Task: estimate the DFT (r2SCAN) result for a neutral lead vacancy (site 6 of 6) in Pb$_6$S$_2$Se$_3$Te (P3m1) (36 atoms/cell).
Answer: average outward relaxation of the first-neighbor shell around the defect 0.153 Å and greatest distance moved by any host atom 0.208 Å